Calculated properties

When a Si atom (bonded to 2 H and 2 Cl, and to N of the surface) of intact adsorbed SiH2Cl2 on distorted cubic TaN(100) without adsorbates (θ = 0.65 nm⁻²) is calculated with RPBE ΔSCF on r2SCAN+rVV10 geometries (remark: its lab check passed, but had no case like this; the thin slab distorts; the surface is metastable, as it has a lower form; the slab is probably too thin, so it may be 0.4 eV off; at best metastable, as a reacted form is lower), the core-level Si 2p3/2 binding energy (from the Fermi level, calibrated to one measured line) is 102.05 eV.

When Si$_\text{O}$ in rhombohedral perovskite lanthanum aluminate is calculated with HSE06, the distance from the Si atom to its nearest neighbour, O (charge +6) is 1.60 Å, the displacement of the Si atom from the lattice site (charge +6) is 2.20 Å, the distance from the Si atom to its nearest neighbour, O (charge +4) is 1.80 Å, the displacement of the Si atom from the lattice site (charge +4) is 0.84 Å, the distance from the Si atom to its nearest neighbour, O (charge +2) is 1.74 Å and the displacement of the Si atom from the lattice site (charge +2) is 0.61 Å.

We ran r2SCAN with a full core hole on an O atom (neighbours Ga at 1.93 Å (which has 5 O), In at 2.13 Å (5 O), In at 2.14 Å (5 O); 2.8 Å from the defect) at an O vacancy (charge 0; the missing O was bonded to 2 In and 1 Ga; nearest metals Ga at 1.7 Å, In at 1.9 Å, In at 2.4 Å, In at 3.0 Å and Ga at 3.1 Å) in a-InGaO (In:Ga = 2:1) (remark: such values missed their lab check; a learned potential made the glass) and found that its shift of the onset of the O K-edge absorption (relative to the same atom without the defect) is -0.27 eV and its shift of the centroid of the O K-edge absorption (relative to the same atom without the defect) is 0.07 eV.

When an unsupported 1.13-nm-thick nanosheet with (112) faces, made of niobium arsenide (NbAs) (No. 109) (asymmetric slab of 10 atomic layers, ordered O adlayer of 3.2 atoms/nm² on the Nb-terminated top surface, T = 300 K, transport along [11$\bar{1}$]) is calculated with RPBE on rescaled r2SCAN geometries (remark: not checked against measurements; functionals differ widely on its moments), the ballistic conductance per width is 2.57 G₀/nm, the ballistic conductance per cross-sectional area is 0.174 ×10¹⁵ S/m², the ratio to the bulk's ballistic conductance per area is 5.47, the ratio to the bulk's conductivity (at the same constant relaxation time) is 3.04 and the ratio to the clean film's ballistic conductance (along the same crystal direction) is 0.774.

We ran r2SCAN on SiGe (F-43m) with O on 6.25% of the Si sites (1.5×10²¹ cm⁻³) (ordered alloy, periodic array of neutral dopants, at the undoped r2SCAN lattice, site symmetry mm2, no spin-orbit coupling) (remark: not checked against measurements; the host is distorted throughout the cell; another form is close in energy, and other methods may prefer it; its carriers are neither clearly free nor bound) and found that its shift on doping of the lowest level into which the conduction band edge splits is -0.356 eV, its spectral weight of the lowest level into which the conduction band edge splits is 7 %, its shift on doping of the second-lowest level into which the conduction band edge splits is 0.319 eV and its spectral weight of the second-lowest level into which the conduction band edge splits is 75 %.

We ran r2SCAN+rVV10//rev-vdW-DF2 on the reaction Ru(Me-amd)2(CO)2* → Ru(CH3NC(CH3)NCH2)(Me-amd)(CO)2* + H* on Ru(0001) precovered with 5.7 CO per nm² (1.59 nm² cell, Me-amd: N,N'-dimethylacetamidinate) (remark: the same calculation in rev-vdW-DF2 missed its lab check on clean surfaces' barriers; the clean surface was searched harder than the layer) and found that its energy of the transition state less that on the clean surface, both relative to the gas is 0.45 eV.

When the (Al$_\text{Hf}$ + Ti$_\text{Hf}$) complex in ordered Hf$_{0.5}$Zr$_{0.5}$O$_2$ (No. 7) (polar orthorhombic phase, Hf and Zr in alternate (001) planes, charge 0, spin 1/2, about C1 symmetry, nucleus: O with 1 Al at 1.87 Å, 1 Zr at 2.25 Å and 1 Ti at 2.71 Å, with the most spin) is calculated with r2SCAN on HSE06 geometries (remark: a lower, rearranged state exists; in a test radical the isotropic part was over 25% off the all-electron value), the isotropic ¹⁷O hyperfine coupling a is -89.2 MHz and the axial ¹⁷O hyperfine coupling b (A∥ = a + 2b) is -107 MHz.

We ran RPBE//rev-vdW-DF2 on (CH₃)₂NNH₂* → N(CH₃)₂* + NH₂* on the Mo(110) surface with 2.3 (Cp) nm⁻² preadsorbed (cell cross-section 1.75 nm^2) (remark: the clean surface's cell may differ in width) and found that its energy of the transition state less that on the clean surface, both relative to the gas is 1.05 eV.

When the post-reaction complex of the gas-phase protolysis WH(O)₂Cl + H₂ → WH₂(O)₂ + HCl (total electron spin 0) is calculated with PW6B95-D3(BJ)//ωB97X-D3(BJ) (remark: not checked against measurements), the enthalpy at 298 K relative to the separated reactants is 117.1 kJ/mol.

We ran r2SCAN on an fcc Cu bicrystal with substitutional Si at its Σ5 (210)[001] symmetric tilt boundary (GB area per Si atom 0.14 nm², pulled perpendicular to the GB at 0 K with Poisson contraction suppressed, GBs spaced 12 Å apart in a 30-site bicrystal of minimum transverse size 3.6 Å, strain referred to the length L$_0$ of the pure bicrystal) and found that its distance between the Cu-Cu neighbours that the load stretches most (at the highest stress) is 3.65 Å, its radius of the largest void, to the nearest nucleus (at the highest stress) is 2.2 Å and its largest lateral slip between neighbouring atoms (at the highest stress) is 0.5 Å.

We ran HSE06 on the (V$_\text{Y}$ + H$_\text{i}$) complex in C-type yttrium oxide (charge -1, spin 1/2, on the Y site with 6 O at a mean 2.28 Å, about C1 symmetry, nucleus: O with 3 Y at 2.19 to 2.21 Å and 1 H at 2.34 Å, 3.16 Å from the atom with the most spin) (remark: this charge is never the stable one) and found that its principal ¹⁷O hyperfine value (smallest in size) is -0.07 MHz, its principal ¹⁷O hyperfine value (middle in size) is -0.23 MHz, its principal ¹⁷O hyperfine value (largest in size) is -13.4 MHz and its core-polarization part of the isotropic ¹⁷O hyperfine coupling is 3.68 MHz.

When an O atom (bonded to 1 In, 1 Ga and 1 Zn; 3.44 Å from the defect) at an O vacancy with one H 4.0 Å away (charge -1; as H on metal; the missing O was bonded to 2 In and 2 Zn; the metals nearest to the vacant site are In at 1.3 Å, In at 1.7 Å, In at 2.8 Å, Zn at 3.8 Å and Ga at 3.8 Å) in amorphous multicomponent oxide with In, Ga and Zn cations in a mole ratio of 3:1:2 is calculated with LAK on r2SCAN geometries (remark: such values missed their lab check; a learned potential made the glass; metals trap two of the electrons, and in HSE06 such forms are almost never as stable as charge +1), the quadrupole coupling C_Q of ¹⁷O is 5.53 MHz.

When InP (F-43m) at a substitutional Sc doping level of 6.1×10²⁰ cm⁻³ (In-site dopant fraction x = 3.12%) (periodically repeated neutral impurity, at the pure host's r2SCAN+rVV10 lattice constants, SOC not included) is calculated with r2SCAN (remark: the same calculation in HSE06 missed its lab check), the computed change in the band gap on doping (between the host-like band edges) is 0.133 eV.

We ran DD-r2SCAN on the (Si$_\text{C}$ + F$_\text{i}$) complex in 4H-silicon carbide (C_h site, net magnetic moment 1 μB when the charge is 0 and 0 μB when it is -1) (remark: one charge is never the lowest (negative U)) and found that its mass-weighted displacement ΔQ between the charge states (0/-1) is 1.55 amu^½ Å and its largest displacement of an atom between the charge states (0/-1) is 0.23 Å.

We ran r2SCAN on As on B's site in cubic BAs (F-43m) (net spin 1 μB at charge +1 and 0 μB at charge 0) (remark: this method missed its lab check) and found that its transition level above valence band (+1/0) is 0.93 eV and its transition level below conduction band (+1/0) is 0.45 eV.

When one H2O molecule in amorphous TiSi2O6 (at one cell's bottleneck, in a ring of 5 Ti, 7 Si and 12 O atoms, centred 1.82 Å from the nearest atom of the undisturbed glass, closest contact H to O 2.02 Å) is calculated with transition-state theory on r2SCAN+rVV10 (remark: not checked against measurements; a learned potential made the glass; one of the path's saddles is unconfirmed, so the barrier may be too low; a lower path may be missing; uncertain by an order of magnitude or more; a real film may be far more permeable), the log10 of the permeability in mol/(m s Pa) (that cell's, dilute gas, 200 °C) is -14.5, the log10 of the permeability in mol/(m s Pa) (that cell's, dilute gas, 400 °C) is -14.7 and the log10 of the permeability in mol/(m s Pa) (that cell's, dilute gas, 900 °C) is -14.8.

We ran r2SCAN on HSE06 geometries on vanadium (V, which isn't a vacancy) on Hf's site in monoclinic HfO2 (P21/c) (charge -1, spin 1, about C1 symmetry, nucleus: O with 3 Hf at 2.12 to 2.21 Å and 1 V at 2.18 Å, 2.18 Å from the atom with the most spin) (remark: in a test radical the isotropic part was over 25% off the all-electron value) and found that its isotropic ¹⁷O hyperfine coupling a is 0.78 MHz and its axial ¹⁷O hyperfine coupling b (A∥ = a + 2b) is 1.05 MHz.

When an extra Rh atom in amorphous Al3O3N (charge 0, mean over cells' lowest sites) is calculated with DD-PBE0 on r2SCAN geometries (remark: not checked against measurements; a learned potential made the glass), the solution energy (against a free Rh atom) is -1.71 eV.

When the etch step (*Ge)3GeF + HCl(g) → (*Ge)2GeClF + *GeH (HCl breaking the Ge-Ge back bond) on mono-F-terminated Ge(111), one F per top-layer Ge (simulation cell with a 1.25 nm² cross-section parallel to the surface) is calculated with rev-vdW-DF2//r2SCAN+rVV10 (remark: not checked against measurements), the adsorption energy before reaction (negative if bound) is -0.12 eV and the reaction energy (from the separated reactants to the product) is 0.34 eV.

When Zr on La's site next to interstitial O in hexagonal La2O3 (P-3m1) (charge +2, spin 1/2, about C1 symmetry, nucleus: La with 8 O at 2.30 to 2.88 Å, 2.88 Å from the atom with the most spin) is calculated with HSE06 (remark: the isotropic part lacks core polarization), the principal ¹³⁹La hyperfine value (smallest in size) is -12.6 MHz, the principal ¹³⁹La hyperfine value (middle in size) is -13.3 MHz and the principal ¹³⁹La hyperfine value (largest in size) is -18.1 MHz.

We ran PBEsol ΔSCF on r2SCAN+rVV10 geometries on a C atom (in C8H20N2Si; bonded to 3 H and C; one of 6 alike) of reacted SiH2(NHtBu)2 (split into C8H20N2Si (on Ir) and 2 × H (on Ir)) on bare Ir(111) (coverage 0.63 per nm²) (remark: not checked against measurements; other products may be lower; the hole is probably overscreened in this small cell; a charge-transfer final state, so the main line may lie higher) and found that its core-level C 1s binding-energy shift (relative to C bonded to 3 H and C in gaseous SiH2(NHtBu)2, after adding the adsorbate-free surface's work function) is 0.16 eV.

We ran r2SCAN on H interstitial in amorphous In-W-Zn-O (In:W:Zn = 3:1:2) (remark: a learned potential made the glass; not checked against measurements; in r2SCAN it would probably ionise first at some sites) and found that its standard deviation over sites of the lowest single-hop barrier (charge -1, H moves among the metals) is 0.33 eV.

When CH3CH(CH3)NCHCHNC(CH2)CH3 adsorbed on Ni/Si-terminated NiSi(010) (axes b < a < c) is calculated with rev-vdW-DF2 (remark: this method missed its lab check on binding energies), the harmonic free energy of adsorption at 10 Pa (200 °C) is -2.46 eV, the harmonic free energy of adsorption at 10 Pa (300 °C) is -2.12 eV and the harmonic free energy of adsorption at 10 Pa (400 °C) is -1.77 eV.

When an interstitial N$_2$ in amorphous InGaZnO_x (In:Ga:Zn = 4:1:1) is calculated with DD-PBE0 (remark: a learned potential made the glass; not checked against measurements; a lower hop is often missed; one hop doesn't show how mobile it is), the standard deviation over sites beside voids of the lowest single-hop barrier (charge 0, N2 moves to another place) is 0.70 eV.

We ran rev-vdW-DF2 on the reaction Ni(dmap)2* → Ni(CH3N(CH3)CH2C(CH3)O)(dmap)* + H* on Al/Ni-terminated NiAl(110) precovered with 11.0 H per nm² (1.64 nm² cell, dmap: 1-dimethylamino-2-propoxide) (remark: this method missed its lab check on clean surfaces' barriers; the saddle has no imaginary mode on a rigid slab; any barrier to entering the layer is left out) and found that its energy of the transition state relative to the gas-phase reactant is -0.34 eV.

We ran ωB97M-V/SMD//B3LYP-D4 on the third transition state in the aqueous cleavage of the Si-N bond of SiF3-NHSi(OH)3 (a cluster model of silicon nitride) by acid hydrolysis with H3O⁺ (3 further explicit waters, etchant at 1 mol/L, associative path; at this point: H transfer) and found that its Si-N Wiberg bond order (bond to the leaving group) is 0.62, its intrinsic atomic orbital charge on the central Si is 1.99 e and its intrinsic atomic orbital charge on the leaving N is -1.13 e.

We ran LAK ΔSCF on r2SCAN geometries on a Zn atom (with a share of the trapped electrons; neighbours O at 1.90, 2.01 and 2.10 Å; nearest metal Zn at 2.49 Å; 4.36 Å from the defect) at interstitial H (charge -1; as a hydroxyl; nearest metals Zn at 2.2 Å, Zn at 2.4 Å, Zn at 2.5 Å, Zn at 2.5 Å and Zn at 2.6 Å) in a-InZnO (In:Zn = 1:3) (remark: not checked against measurements; a learned potential made the glass; it may ionize in a larger cell; metals trap two of the electrons, and in HSE06 such forms are almost never as stable as charge +1; without the cell's charged background, about 0.2 eV higher per unit of positive charge) and found that its core-level Zn 2p binding-energy shift (relative to its element's mean in the defect-free film) is -0.22 eV.

When Br$_\text{P}$ in 3C-gallium phosphide is calculated with r2SCAN, the unpaired electrons (charge +2) is 0.0, the unpaired electrons (charge +1) is 1, the unpaired electrons (charge 0) is 0.0 and the local moment on the Br atom (charge +1, in its PAW sphere) is 0.03 μB.

When the recoil ejection of O from the surface of bare bixbyite In2O3(111) (kick 50° from the outward normal at a random open azimuth to the O atom, which has 3 O-In bonds to the surface and is outermost, 1.78 nm² cell at 0 K) is calculated with RPBE on r2SCAN geometries (remark: not checked against measurements; not converged with the k-mesh), the frozen-atom removal energy (to take neutral O far away with every atom frozen) is 5.28 eV.

When the aqueous reaction between HF and SiF$_3$-CH$_2$Si(OH)$_3$ (a cluster analogue of SiC or SiCO) that breaks the Si–C linkage (3 additional explicit water molecules, 1 M etchant, associative mechanism) is calculated with LC-ωPBE-D3(BJ)/SMD//B3LYP-D4 (remark: this method missed its lab check), the Gibbs energy of the reactant complex relative to the separated reactants (25 °C) is 21.5 kJ/mol, the Gibbs energy of the first transition state relative to the separated reactants (Si-F forms and H transfer, 25 °C) is 35.1 kJ/mol, the Gibbs energy of the intermediate relative to the separated reactants (adduct, 25 °C) is 14.0 kJ/mol, the Gibbs energy of the second transition state relative to the separated reactants (Si-O forms, Si-C breaks and H transfer, 25 °C) is 135.3 kJ/mol and the Gibbs energy of the product complex relative to the separated reactants (25 °C) is -70.4 kJ/mol.

We ran B2GP-PLYP-D3(BJ)//ωB97X-D3(BJ) on the gas-phase dissociation CrO2H(NMe2) → CrO2H + NMe2 (remark: not checked against measurements; the double hybrid and the other functionals disagree; spin-contaminated) and found that its bond dissociation energy at 0 K is 5.96 eV.

When an antiparallel bilayer of CdI2-type ZnBr2 on SnS2 sliding from AbC AcB to AbC BaC stacking (sites lettered from the bottom, anions in capitals, strained to a common lattice) is calculated with LDA (remark: not checked against measurements; the LDA lacks long-range dispersion), the interlayer binding energy (in AbC AcB stacking) is 8.72 meV/Å².